DFT results

Tl₂Sb (No. 189) was studied in DFT-r2SCAN, where its logarithmic moment ω_log of the Eliashberg spectral function at the r2SCAN level equals 4.2 meV, its clean-limit London penetration depth (r2SCAN) equals 98 nm, its coherence length ξ of the defect-free superconductor calculated with the r2SCAN functional equals 129 nm, its r2SCAN superconducting gap anisotropy on the Fermi surface equals 44 % and its r2SCAN-calculated λ × mean-squared phonon energy equals 31 meV².
Within DFT-HSE06, InCl (Cmcm) is found to have a calculated smallest valence-to-conduction band separation at the same k-point of 1.57 eV.
RbAu (rubidium auride) (No. 221) was studied in DFT-HSE06, where its calculated smallest valence-to-conduction band separation at the same k-point equals 1.81 eV.
Tl3(TeO3)F (R3) was studied in DD-r2SCANH with spin-orbit coupling, where its lowest direct band-to-band transition energy minus band gap in DD-r2SCANH equals 0.18 eV.
LiMgN (lithium magnesium nitride) (No. 129) was studied in r2SCAN, of the electrons alone, at long wavelengths, where its refraction index equals 2.254 and its birefringence equals 0.049.
Within DFT-HSE06, TlBiO₂ (No. 3) is found to have a calculated VBM–CBM gap of 2.54 eV.
Within r2SCAN with spin-orbit coupling, NaTa₂Se₄ (No. 44) is found to have a mean spin-splitting energy ⟨ΔE⟩ at EF (r²SCAN) of 150 meV.
Within r2SCAN, for one domain at 0 K, Zn(OH)F (Pmn21) is found to have an absolute value of the piezoelectric charge constant d33 along the c axis of 6.9 pC/N.
Within r2SCAN+rVV10, AgMgVO4 (Pnma) is found to have a mean atomic volume of 11.8 Å³/atom.
Within r2SCAN+rVV10 with independent particles and HSE06's gap, at 1550 nm, YScCl₃ (No. 12) (gap: HSE06, wavelength: 1550, thickness: 500) is found to have a real part of the refractive index at 1550 nm (provided the direct gap exceeds the photon energy) of 2.93 and a birefringence at 1550 nm (if below the direct band gap) of 0.225.
Li₃AuS₂ (No. 72) was studied in DFT-r2SCAN, where its clamped-ion dielectric permittivity ε(∞) equals 5.12.
Within DFT-r2SCAN, rock-salt zirconium monophosphide is found to have a formation energy of -1.51 eV/atom.
Within derived from a calculation of masses (PBEsol's bands fitted to HSE06's, without spin-orbit coupling), ZrSeS2 (P21/m) (carriers: electrons) is found to have a limited electron density-of-states effective mass (HSE06) of 0.64 mₑ.
Cu₂ZnCl₄ (No. 121) was studied in DD-r2SCANH with spin-orbit coupling, where its calculated VBM–CBM gap equals 4.31 eV.
Within G0W0@r2SCAN (with r2SCAN's spin-orbit coupling added), NaAlI4 (I-4) is found to have a calculated smallest direct gap from G0W0 with spin-orbit coupling of 5.90 eV and a calculated minimum direct gap minus fundamental gap from G0W0 with spin-orbit coupling of 0.00 eV.
Within DFT-r2SCAN, CsOsCl₃ (No. 194) is found to have a formation energy of -0.96 eV/atom.
Within DFT-r2SCAN, NaICl₄ (sodium tetrachloroiodate) (No. 124) is found to have a net magnetization of 0.00 μB/atom.
Within DFT-PBE, BiNbHTe (No. 160) is found to have a formation energy of -0.22 eV/atom.
Within G0W0 with spin-orbit coupling, CsAsF₄ (cesium tetrafluoroarsenate(III)) (No. 4) is found to have a calculated VBM–CBM gap of 7.98 eV.
Within DFT-r2SCAN, Li₅AuO₄ (No. 12) is found to have a ρ of 4.85 g/cc, a formation energy with respect to competing phases of -17 meV per atom and a cohesive energy of 3.93 eV/atom.
Within DFT-r2SCAN, Cs₂Tl₂V₂O₇ (No. 166) is found to have a formation energy of -2.18 eV/atom.
SrMg₂N₂ (No. 194) was studied in r2SCAN+rVV10, where its effective hole mass mh* along the direction of largest mass equals 4.47 mₑ, its splitting between the top two valence bands at the VBM equals 0.19 eV, its closest approach in energy of the next band to the lowest conduction band in the vicinity of the CBM equals 1.51 eV, its smallest separation ΔE_min to the next band for near-edge hole states equals 0.10 eV, its abs(Ec↑ − Ec↓) equals 0.00 eV and its energy separation between the VBM and the opposite-spin valence band edge equals 0.00 eV.
Within r2SCAN, averaged at 300 K, TlGaO₂ (No. 155) is found to have an avg. mh* of 1.21 mₑ.
Within DFT-r2SCAN, HfTi3CN3 (Pm-3m) is found to have a width of the photon-energy interval showing hyperbolic behaviour of 0.00 eV, a chroma C* of 25, a L* of 67, a CIELAB a* of 16, a CIELAB yellow-blue coordinate b* of 19 and a lowest principal plasma energy of 6.46 eV.
Within DFT-r2SCAN, Ti₂TaSb (No. 225) is found to have a ρ of 9.48 g/cc, a formation energy with respect to competing phases of 187 meV per atom, a cohesive energy of 5.19 eV/atom and a total density of states (TDOS) at EF of 0.53 per eV per atom.
Within DFT-HSE06, RbPbF₃ (rubidium lead fluoride) (No. 161) is found to have a calculated smallest valence-to-conduction band separation at the same k-point of 5.64 eV.
Within DFT-r2SCAN, Ac₃RuIr₂Sn₃ (No. 189) is found to have a net magnetization of 0.00 μB/atom.
AuSiBi (No. 198) was studied in DFT-r2SCAN, where its net magnetization equals 0.00 μB/atom.
Within r2SCAN+rVV10, Tl₂Ag₂ThTe₄ (No. 12) is found to have a mean atomic volume of 31.5 Å³/atom.
Rh₃Te₄ (No. 12) was studied in PBEsol, quasi-harmonic to first order, where its αL (directional mean, 300 K, PBEsol) equals 8.8 ppm/K, its mean linear CTE (300–1000 K, PBEsol) equals 9.2 ppm/K and its GGA-PBEsol mean Grüneisen coefficient at room temperature equals 1.41.
Within DFT-r2SCAN, LuAlCO (No. 166) is found to have a ρ of 7.52 g/cc and a cohesive energy of 6.48 eV/atom.
Within DFT-HSE06, TlIO₃ (thallium(I) iodate) (No. 160) is found to have a calculated smallest valence-to-conduction band separation at the same k-point of 3.67 eV and a calculated band gap with SOC of 3.46 eV.